Ti3Ir4In in P4/mmm was studied in r2SCAN meta-GGA, where its average interband contribution to Im(ε) in the 800–2500 nm range equals 25.